Relaxed structures from a DFT study of the ligand transfer F* + Ga(CH3)3 → CH3* + GaF(CH3)2, which hands CH3 to a top Al atom (originally bonded to 5 F) on α-AlF3(01-12) at its fivefold site

They can include metastable forms and reference structures, such as a clean host or a free molecule. Learned potentials proposed many of the starting structures, and made any amorphous part.

A slab (Al48C3F144GaH9), relaxed in r2SCAN+rVV10 with the first 56 atoms held:
205
Lattice="13.872 0 0 0.5614 13.8607 0 0 0 30" pbc="T T F"
F 6.68 0.451 6
F 13.616 0.451 6.001
F 3.353 3.916 6
F 10.285 3.914 6.001
F 6.958 7.379 6.001
F 13.898 7.383 6
F 3.633 10.847 6
F 10.57 10.849 6
F 1.965 0.369 7.363
F 8.901 0.369 7.363
F 3.991 1.794 7.396
F 10.927 1.794 7.397
F 5.574 3.834 7.363
F 12.509 3.834 7.362
F 0.663 5.26 7.395
F 7.6 5.259 7.396
F 2.246 7.3 7.363
F 9.181 7.299 7.362
F 4.272 8.725 7.396
F 11.207 8.725 7.395
F 5.854 10.765 7.363
F 12.791 10.765 7.363
F 0.944 12.19 7.396
F 7.88 12.19 7.396
Al 0.153 0.141 7.579
Al 7.089 0.141 7.579
Al 3.762 3.606 7.579
Al 10.697 3.606 7.58
Al 0.434 7.072 7.579
Al 7.37 7.071 7.579
Al 4.042 10.536 7.579
Al 10.978 10.537 7.579
Al 3.605 0.18 7.966
Al 10.541 0.18 7.967
Al 0.277 3.646 7.966
Al 7.214 3.645 7.967
Al 3.886 7.111 7.966
Al 10.822 7.111 7.965
Al 0.559 10.576 7.966
Al 7.494 10.576 7.966
F 6.93 1.913 8.076
F 13.866 1.913 8.076
F 2.002 3.298 8.083
F 8.938 3.297 8.086
F 3.603 5.378 8.076
F 10.539 5.378 8.075
F 5.611 6.763 8.085
F 12.546 6.763 8.082
F 7.211 8.843 8.075
F 14.147 8.843 8.077
F 2.283 10.227 8.084
F 9.219 10.228 8.083
F 3.883 12.308 8.076
F 10.819 12.308 8.077
F 5.891 13.693 8.084
F 12.827 13.693 8.084
F 4.14 3.345 9.416
F 0.824 6.805 9.417
F 7.751 6.806 9.422
F 4.417 10.27 9.423
F 11.358 10.254 9.418
F 1.095 13.728 9.419
F 11.043 3.364 9.487
F 8.006 13.754 9.461
F 3.307 0.605 9.618
F 10.231 0.599 9.614
F 6.934 4.068 9.62
F 13.845 4.076 9.612
F 3.571 7.542 9.615
F 10.463 7.557 9.586
F 7.181 10.992 9.615
F 14.109 10.997 9.615
F 12.672 7.531 10.814
F 5.46 0.601 10.946
F 12.398 0.586 10.859
F 0.683 2.013 10.872
F 7.607 2.013 10.934
F 2.132 4.082 10.861
F 4.271 5.498 10.874
F 11.213 5.481 10.908
F 5.738 7.548 10.893
F 0.943 8.947 10.888
F 7.885 8.941 10.867
F 2.402 10.993 10.875
F 9.349 10.976 10.888
F 4.552 12.412 10.887
F 11.496 12.385 10.878
F 9.08 4.073 10.983
Al 0.272 0.281 11.135
Al 3.879 3.749 11.133
Al 0.551 7.205 11.127
Al 7.488 7.208 11.135
Al 4.158 10.678 11.139
Al 11.098 10.662 11.128
Al 7.215 0.276 11.228
Al 10.953 7.203 11.248
Al 10.683 0.269 11.336
Al 0.425 3.743 11.348
Al 10.826 3.734 11.291
Al 4.021 7.219 11.35
Al 0.694 10.68 11.347
Al 7.625 10.67 11.348
Al 3.741 0.288 11.359
Al 7.353 3.747 11.362
F 3.478 2.054 11.609
F 5.589 3.434 11.588
F 12.568 3.398 11.613
F 7.09 5.528 11.602
F 14.034 5.519 11.609
F 2.261 6.901 11.625
F 9.219 6.897 11.616
F 3.762 8.98 11.614
F 10.721 8.954 11.594
F 5.87 10.342 11.612
F 12.813 10.339 11.612
F 7.379 12.414 11.623
F 14.315 12.437 11.618
F 2.543 13.813 11.603
F 9.51 13.777 11.605
F 10.44 2.008 11.658
F 13.827 0.742 12.878
F 3.585 4.229 12.863
F 7.237 7.688 12.886
F 14.062 7.687 12.872
F 10.785 11.03 12.902
F 3.828 11.134 12.878
F 6.966 0.674 12.972
F 10.644 4.18 13.03
F 11.403 6.996 12.969
F 11.698 13.758 13.027
F 4.074 0.002 13.075
F 0.859 3.476 13.051
F 7.674 3.526 13.069
F 4.422 6.961 13.069
F 8.012 10.339 13.06
F 1.071 10.402 13.076
F 9.116 0.639 14.298
F 11.258 2.057 14.318
F 8.155 12.471 14.312
F 2.095 0.628 14.449
F 4.266 2.158 14.396
F 12.745 4.189 14.356
F 0.96 5.657 14.369
F 7.905 5.662 14.417
F 2.4 7.626 14.375
F 4.531 9.092 14.437
F 12.902 10.946 14.399
F 5.979 11.037 14.401
F 1.168 12.542 14.424
Al 0.356 0.441 14.531
Al 3.985 3.893 14.513
F 5.713 4.163 14.464
Al 0.674 7.362 14.502
Al 7.573 7.357 14.542
Al 4.237 10.829 14.528
Al 11.145 7.254 14.648
F 9.388 7.637 14.629
Al 11.167 10.82 14.563
Al 7.369 0.369 14.733
Al 10.823 0.408 14.785
F 11.431 9.016 14.786
Al 3.89 0.41 14.911
Al 11.043 3.779 14.941
Al 0.558 3.89 14.891
Al 7.505 3.858 14.896
Al 4.147 7.338 14.906
Al 0.818 10.799 14.905
Al 7.734 10.821 14.875
F 5.634 0.052 15.042
F 9.249 3.545 14.989
F 12.607 0.091 15.138
F 0.233 2.087 15.136
F 7.132 2.109 15.074
F 2.361 3.557 15.066
F 3.812 5.554 15.107
F 5.947 7.035 15.107
F 12.865 7.054 15.122
F 0.511 8.983 15.144
F 7.45 8.997 15.13
F 2.604 10.494 15.11
F 9.551 10.487 15.122
F 11.081 12.462 15.127
F 10.754 5.691 15.183
F 4.098 12.456 15.15
F 7.819 0.043 16.399
F 10.471 0.729 16.457
F 3.59 0.835 16.493
F 7.258 4.324 16.487
F 0.415 4.388 16.475
F 3.83 7.746 16.488
F 0.456 11.19 16.484
F 7.462 11.156 16.485
C 11.424 3.541 16.843
H 12.101 2.713 17.068
H 11.895 4.425 17.277
H 10.503 3.358 17.401
H 9.605 11.57 17.615
Ga 9.125 0.198 17.868
H 11.286 12.105 17.939
H 8.284 2.573 17.971
C 10.236 12.236 18.206
C 8.57 1.831 18.717
H 7.701 1.627 19.346
H 9.362 2.241 19.342
H 10.116 11.975 19.257
